Zn4S3Se in P3m1, -1% biaxial strain in the (0001) plane by PBE => volume 20.7 Å³/atom
ordered Sn0.5Ge0.25Si0.25 in C2/m by GFN1-xTB (tight binding) => volume 27.2 Å³/atom
Co3Pd2Ge2Si3 in Cmmm, pressurized to 2 GPa by PET-OMat-S (machine-learned potential) => volume 13.5 Å³/atom
Ag3NbS4 in P-43m by PBE => volume 28.2 Å³/atom